PET-OMat-S (machine-learned potential) gives Ti₆Cu₄In₅Pb (#38) a highest zone-centre vibration of the computed cell of 234.1 cm⁻¹.
r²SCAN+D3(BJ) predicts that Al₂SnI₂Br₄ (#1) has a hole mass (harmonic mean over directions) of 1.381 m_e and an energy of mixing from Al2SnI6 and Al2SnBr6 in the R3 structure of -1.211 meV/atom.
PBEsol predicts that Cd substituting for Mg (12-fold site) in BaMg6Al2 (P4/mmm) (1 in 48) has a substitution energy of -0.37 eV.
r2SCAN gives a neutral As_Nb center (site 3 of 5) in TaNb₅As₂P₄ (#1) (supercell size: 48 atoms) a mean outward shift of the defect site's first shell of neighbours of 0.059 Å and a largest shift of a host atom of 0.102 Å.
HISS predicts that the (100) surface of Fe4CoPt3 (I4/mmm) (5.6 Å film) (remark: doubtful: the cells may be in different spin or electronic states, so their differences needn't come from the stated change) has a density of states within about 0.2 eV of the Fermi level of 0.240 states/eV per atom, a spin polarisation near the Fermi level of -5.19 % and a largest spin moment on one atom of 3.612 μB.
HSE06 predicts that VIr₈Ni₂(100) (#12) (t_film = 13.0 Å) (remark: doubtful: it includes the strain energy of another functional's geometry) has a surface energy of 2.77 J/m².
r²SCAN+D3(BJ)+SOC predicts that As substituting for Te (site 3 of 3) in Mo4S2Se3Te3 (P1) (1 in 6) (remark: doubtful: it includes the strain energy of another functional's geometry) has a substitution energy of 0.71 eV.
r2SCAN gives a Sn_Au center in CuAuO₂ (#98) (1/8 substitution) a lattice constant a of 4.400 Å, a lattice constant c of 10.62 Å, a mean distance from the doped site to its 4 nearest neighbours of 2.151 Å and a change in volume per atom of 0.537 %.
MGGAC predicts that CsKTe3 (Cmc21) (remark: doubtful) has a hole mass (harmonic mean over directions) of 1.583 m_e.
LDA gives Si substituting for B (next to 1 As and 3 P) in B7P2As3Sb2 (R3m) (1 in 28) (remark: doubtful: it includes the strain energy of another functional's geometry) a substitution energy of 1.04 eV.
r2SCAN gives a neutral Sb_P center in ordered AlP₀.₂Sb₀.₈ (#82) (supercell size: 40 atoms) a mean outward shift of the defect site's first shell of neighbours of 0.219 Å and a largest shift of a host atom of 0.220 Å.
r²SCAN+D3(BJ) gives the (11-20) surface of Hf3O (P6322) (8.3 Å film) (remark: doubtful: it includes the strain energy of another functional's geometry) a surface energy of 2.92 J/m².
r2SCAN predicts that Au substituting for Zn in Sr2NiZn2P3 (P63/mmc) (1 in 12) (remark: doubtful: two programs disagree under PBEsol) has a net spin moment of the cell of 2.089 μB.
r2SCAN gives ordered Co₂FeSi₀.₂₅Ge₀.₇₅ (#221) a net moment of 1.49 μB per atom.
SCAN predicts that SrCaPtLi (#8) has a density of states within about 0.4 eV of the Fermi level of 0.529 states/eV per atom.
r2SCAN gives Pd substituting for Cu in stannite Cu2HgSiTe4 (I-42m) (1 in 8) a substitution energy of 0.30 eV.